DFT results

| formula | space group | case | method | result |
|---|---|---|---|---|
| Ca3Ge4 | Immm | - | r²SCAN | density 4.08 g/cm³; energy above competing phases 65 meV/atom; cohesive energy 3.72 eV/atom; states at Fermi level 0.37 per eV per atom |
| Zn3GaN3 | R3m | - | r²SCAN | energy of formation -0.16 eV per atom |
| ordered NiGe0.125Si0.875 (001) surface | P-1 | non-spin-polarized | r²SCAN | surface energy 1.85 J/m² |
| Ca6Mg20In3 | R-3m | - | r²SCAN | shear modulus 24 GPa; Young's modulus 59 GPa |
| LaGdUO6 | P-3m1 | - | HSE | calculated band gap 3.04 eV |
| Ru5Al6 | Immm | - | r²SCAN | volume 14.2 Å³ per atom |
| HfW2O8 | P213 | - | HSE | calculated least direct gap 5.53 eV |
| ordered Mg1.5Hg0.5SCl2 | C2/m | - | r²SCAN | density 3.11 g/cm³; energy above competing phases 16 meV/atom; cohesive energy 3.34 eV/atom |